crystal	symmetry	system	lab value	functional	remark	electron band mass [m_0]
hafnium silicate (HfSiO4)	#46	-	-	DFT-PBE	-	0.80
GeSi2N4	#6	under biaxial strain of +1.5% in the (001) plane	-	GFN1-xTB (tight binding)	-	0.84
zinc-blende cadmium sulphide	#216	-	CdS (P63mc): electron mass = 0.2 m_e (300 K)	RPBE+D3	-	0.13
tetragonal PbTiO3	P4mm	-	-	DFT-PBE	doubtful	0.77